Computed values

crystal & symmetry & theory & result \\
\hline
monoclinic HfCrCa₂O₆ & P2₁/c & r²SCAN+U & main component Vzz of the EFG tensor at Ca -2.05 ×10²¹ V/m²; ηQ(Ca) 0.36; Ca NQCC (absolute value) 2.02 MHz; highest nuclear quadrupole resonance frequency of calcium 0.428 MHz; main component Vzz of the EFG tensor at Cr -8.82 ×10²¹ V/m²; ηQ(Cr) 0.09 \\
La5Bi4Sb & I4/m & r²SCAN+rVV10 & main component Vzz of the EFG tensor at Bi 0.82 ×10²¹ V/m²; ηQ(Bi) 0.08; Bi NQCC (absolute value) 8.39 MHz; highest nuclear quadrupole resonance frequency of bismuth 1.40 MHz; main component Vzz of the EFG tensor at Sb 0.80 ×10²¹ V/m²; ηQ(Sb) 0.00 \\